{"formula": "amorphous Al2O3 with 7.2 OH per nm²", "case": "reaction O-H* + Mo(NtBu)2(NMe2)2 → O-Mo(NtBu)2(NMe2)* + HNMe2 (Mo(NtBu)2(NMe2)2 = bis(tert-butylimido)bis(dimethylamido)molybdenum) at a full inhibitor layer of bis(dimethylamino)dimethylsilane (bound by SiMe2(NMe2)2 + H* → SiC4H12N* + C2H7N; 1.8 per nm²), 1.11 nm² cell", "xc": "r²SCAN+rVV10", "remark": "an unconfirmed saddle; one patch of a glass that a learned potential made; the slab has a lower form", "reacting H-N distance at the transition state [Å]": 1.31, "reacting Mo-O distance at the transition state [Å]": 2.36, "reacting O-H distance at the transition state [Å]": 1.17, "reacting Mo-N distance at the transition state [Å]": 2.19}
{"formula": "amorphous TiO2 surface bearing 4.1 OH groups per nm²", "case": "reaction O-H* + Ti(NMe2)4 → O-Ti(NMe2)3* + HNMe2 (Ti(NMe2)4 = tetrakis(dimethylamido)titanium) at a full inhibitor layer of bis(dimethylamino)dimethylsilane (bound by SiMe2(NMe2)2 + H* → SiC4H12N* + C2H7N; 2.0 per nm²), less one molecule per cell,, 1.46 nm² cell", "xc": "r²SCAN+rVV10", "remark": "an unconfirmed saddle; one patch of a glass that a learned potential made", "reacting H-N distance at the transition state [Å]": 1.88, "reacting Ti-O distance at the transition state [Å]": 2.37, "reacting O-H distance at the transition state [Å]": 0.99, "reacting Ti-N distance at the transition state [Å]": 2.05}